Computed values

crystal  case  theory  remark  lowest eigenvalue of the saddle-point elastic dipole tensor relative to the orientation-averaged ground state (positive for lattice expansion) [eV]  ΔP2 (ΔP1 ≤ ΔP2 ≤ ΔP3), principal values of the saddle-point elastic dipole minus the orientation-averaged ground-state dipole, positive = expansive [eV]  maximum eigenvalue of the elastic dipole difference P_saddle − ⟨Pgs⟩, with ⟨ ⟩ the average over orientations (positive = expansive) [eV]
zircon-type ZrSiO4  interstitial gallium (Ga_i) diffusion, path: the lowest for long-range travel along one line, charge +3  r2SCAN  not checked against measurements  0.4  2.7  3.3
sinoite (Si2N2O)  interstitial calcium (Ca_i) diffusion, path: the lowest for long-range travel along one line, charge +2  PBEsol  not checked against measurements  -3.0  -0.8  9.2
cubic GaP  interstitial gold (Au_i) diffusion, path: the lowest for long-range travel, charge +1  r2SCAN  a rival form or path lies close; not checked against measurements  -5.6  -2.2  6.7
A-La2O3  vacancy-assisted diffusion of substitutional calcium on lanthanum sites, path: the lowest for long-range travel within one plane, charge -4  HSE06  the pair may not be bound; a rival form or path lies close; not checked against measurements  0.1  6.6  17.8